DFT results

Task: estimate the SevenNet-0 (machine-learned potential) result for LaAgSi2 (space group Cmcm).
Answer: lowest q = 0 optical phonon frequency ν_opt (minus sign if imaginary) 65.67 1/cm

Q: What does TPSSh give for potassium lithium sulfide (KLiS) (space group P-6m2, hexagonal)?
A: The calculated VBM–CBM gap is 3.57 eV.

Task: estimate the MACE-MPA-0 (machine-learned potential) result for YInOSe2 (space group P4/nmm).
Answer: incompressibility 67 GPa

Q: What does vdW-DF-C09 give for YCuGa₅ intermetallic (space group P4/mmm, tetragonal)?
A: The ΔHf is -0.35 eV/atom.

Q: What does GGA-PBEsol give for ordered KNa₀.₅Li₀.₅ZnTe₂ (space group C222, orthorhombic)?
A: The atomic volume is 29.0 A^3/atom.

Task: estimate the GGA-PBEsol result for ordered In₀.₅Al₀.₅S₀.₅Te₀.₅ (space group Pm, monoclinic) (+1% (001) biaxial strain, out-of-plane dimension fixed).
Answer: average nearest-neighbor distance 2.549 Å, smallest first-neighbour distance of aluminum 2.304 Å and first-shell Al bond distance (max.) 2.717 Å

Q: What does HISS+SOC give for 15R-ZnS?
A: The calculated smallest direct gap is 3.954 eV.
As measured, ZnS (zincblende, F-43m) has a band gap of 3.54 eV (300 K, direct).

Q: What does GGA-PBEsol give for vanadium silicide (V₅Si) (space group Cmmm, orthorhombic) (P = 1.5 GPa)?
A: The calculated VBM–CBM gap is 0.00 eV.

Task: estimate the r2SCAN meta-GGA result for ordered Ga₀.₇₅Al₀.₂₅P₀.₅As₀.₅ (space group R3m, rhombohedral).
Answer: calculated smallest direct gap 1.583 eV

Q: What does HSE06+D3(BJ) give for ordered GaTe₀.₁₂₅Se₀.₈₇₅ (space group P3m1, trigonal)?
A: The calculated smallest direct gap is 1.475 eV.

Task: estimate the GGA-PBEsol result for Cs2Mn4Se3S (space group Amm2) (remark: not the ground state).
Answer: ΔHf -0.58 eV/atom

Task: estimate the r2SCAN meta-GGA result for indium bismuth sulfide (In₂BiS) (space group R-3m, rhombohedral) (remark: doubtful: it relaxed to a cell whose proportions differ from the given one's by over 8%).
Answer: second-order elastic constant C13 44.36 GPa, second-order elastic constant C33 72.25 GPa, second-order elastic constant C44 22.02 GPa, Poisson's ratio (Voigt–Reuss–Hill average) 0.372, polycrystalline P-wave velocity 3.164 km/s and polycrystalline transverse sound velocity 1.428 km/s

Task: estimate the HSE06 hybrid DFT result for Ta₃ZrW₂ intermetallic (space group P4/mmm, tetragonal) (remark: without LO-TO splitting).
Answer: highest phonon wavenumber at q = 0 (without LO–TO splitting) 197 1/cm

Task: estimate the DD-r2SCANH+SOC result for ordered Zn₂Sn₀.₅Ge₀.₅O₄ (space group C2/m, monoclinic).
Answer: calculated VBM–CBM gap 3.22 eV

Task: estimate the DFT-LDA result for Cu3InGa2Te6 (space group Cm) (remark: doubtful: it includes the strain energy of another functional's geometry).
Answer: ΔHf -0.17 eV/atom

Q: What does SevenNet-l3i5 (machine-learned potential) give for AlB3N3As (space group Pm)?
A: The atomic volume is 10.6 A^3/atom.

Q: What does HSE06+D3(BJ) give for titanium vanadium sulfide (TiVS₄) (space group P2/m, monoclinic)?
A: The ΔHf is -1.34 eV/atom.

Q: What does r2SCAN meta-GGA give for barium titanium oxide (BaTiO₃) (space group R-3, rhombohedral) (with the lattice vectors of BaZrO₃)?
A: The average nearest-neighbor distance is 2.028 Å and the Ti-site bond length averaged over the 6 nearest neighbours is 2.096 Å.

Task: estimate the GLLB-SC result for ordered In₀.₂₅Ga₀.₂₅Al₀.₅N (space group I-42m, tetragonal) ((001) plane strained biaxially by -2.4%).
Answer: calculated VBM–CBM gap 3.38 eV

Q: What does rVV10 give for mercury fluoride (HgF) (space group I4/mmm, tetragonal) (P = 8 GPa) (remark: without LO-TO splitting)?
A: The highest phonon wavenumber at q = 0 (without LO–TO splitting) is 316 1/cm.

Q: What does GGA-PBEsol give for RuCu₈ intermetallic (space group I4/mmm, tetragonal)?
A: The incompressibility is 182 GPa.

Q: What does MACE-MPA-0 (machine-learned potential) give for CdIr₂Sn₂ intermetallic (space group P-3m1, trigonal)?
A: The shear modulus (VRH average) is 41.43 GPa, the Hill-averaged Young's modulus is 110.8 GPa, the second-order elastic constant C11 is 153.2 GPa, the second-order elastic constant C12 is 79.65 GPa, the second-order elastic constant C13 is 87.10 GPa and the second-order elastic constant C33 is 230.7 GPa.

Q: What does GFN1-xTB (tight binding) give for ordered Ga₀.₈Al₀.₂P₀.₆As₀.₄ (space group R3m, rhombohedral) (+3% (10-10) biaxial strain, out-of-plane dimension fixed)?
A: The strain-induced change in total energy is 18.20 meV/atom and the mean biaxial stress (tension positive) is 3.980 GPa.

Task: estimate the WC result for gold thallium selenide (AuTlSe₂) (space group C2, monoclinic).
Answer: ΔHf -0.07 eV/atom

Task: estimate the DFT-LDA result for indium aluminum phosphide (In₅AlP₆) (space group P-4m2, tetragonal).
Answer: calculated VBM–CBM gap 0.84 eV

Task: estimate the EAM (force field) result for Zr₂TiAu intermetallic (space group P4/mmm, tetragonal).
Answer: lowest q = 0 optical phonon frequency ν_opt (minus sign if imaginary) 69.86 1/cm

Q: What does HSE06 hybrid DFT give for Hf3MoC4 (space group Cmmm)?
A: The atomic volume is 11.8 A^3/atom.

Task: estimate the DFT-LDA result for CaMgIn (space group P4/nmm) (at 4 GPa).
Answer: D(E) averaged from about 0.2 eV below to about 0.2 eV above EF 0.395 states/eV per atom

Task: estimate the HSE06+D3 result for H (space group P63/mmc) (at 1 GPa) (remark: doubtful: two programs disagree under rVV10).
Answer: atomic volume 8.5 A^3/atom

Q: What does HSE06 hybrid DFT give for niobium zirconium carbide (NbZr₂C) (space group Cmcm, orthorhombic) ((010) plane strained biaxially by +2%)?
A: The D(E) averaged from about 0.2 eV below to about 0.2 eV above EF is 0.707 states/eV per atom, the strain-induced change in total energy is 11.56 meV/atom and the mean biaxial stress (tension positive) is 5.403 GPa.

Q: What does GGA-PBEsol give for Zr₂Sn intermetallic (space group P6₃/mmc, hexagonal) (remark: doubtful)?
A: The electron-phonon resistivity at 300 K is 39.9 uOhm cm.

Task: estimate the r2SCAN meta-GGA result for ordered HgSe₀.₅S₀.₂₅Te₀.₂₅ (space group Pm, monoclinic).
Answer: average distance from Hg to its 4 nearest neighbors 2.698 Å